Simulation summary

DFT (r2SCAN) predicts that the (110) surface of Ti5S4 [I4/m] (slab: large) has an adsorption energy E_ads of Cl at the r2SCAN level of -1.96 eV, an OH adsorption energy (r2SCAN) of -1.45 eV and an E_ads(Cl) − E_ads(OH) (r²SCAN) of -0.51 eV.
DFT (r2SCAN) gives the (10-1) surface of TaMnMg4N6 [C2] (slab: large) an adsorption energy E_ads of Cl at the r2SCAN level of -0.56 eV.
DFT (r2SCAN) predicts that the (010) surface of Co18Ge17B [Cm] (slab: large) has an adsorption energy E_ads of Cl at the r2SCAN level of -1.57 eV, an OH adsorption energy (r2SCAN) of -1.73 eV and an E_ads(Cl) − E_ads(OH) (r²SCAN) of 0.16 eV.
DFT (r2SCAN) predicts that the (0001) surface of Cu4Mg5Ge [P321] (slab: large) has an adsorption energy E_ads of Cl at the r2SCAN level of -2.00 eV, an OH adsorption energy (r2SCAN) of -1.75 eV and an E_ads(Cl) − E_ads(OH) (r²SCAN) of -0.25 eV.
DFT (r2SCAN) gives the (110) surface of θ-copper dialuminide (slab: large) an adsorption energy E_ads of Cl at the r2SCAN level of -1.63 eV, an OH adsorption energy (r2SCAN) of -1.68 eV and an E_ads(Cl) − E_ads(OH) (r²SCAN) of 0.06 eV.
DFT (r2SCAN) gives the (114) surface of Au3Mg [I4/mmm] an adsorption energy E_ads of Cl at the r2SCAN level of -1.05 eV.
DFT (r2SCAN) predicts that the (103) surface of Ti2FeH2 [I4/mmm] (slab: large) has an adsorption energy E_ads of Cl at the r2SCAN level of -2.66 eV, an OH adsorption energy (r2SCAN) of -2.27 eV and an E_ads(Cl) − E_ads(OH) (r²SCAN) of -0.39 eV.
DFT (r2SCAN) gives the (001) surface of Mg2Zr3Zn2 [I4/mmm] an adsorption energy E_ads of Cl at the r2SCAN level of -2.16 eV, an OH adsorption energy (r2SCAN) of -1.48 eV and an E_ads(Cl) − E_ads(OH) (r²SCAN) of -0.68 eV.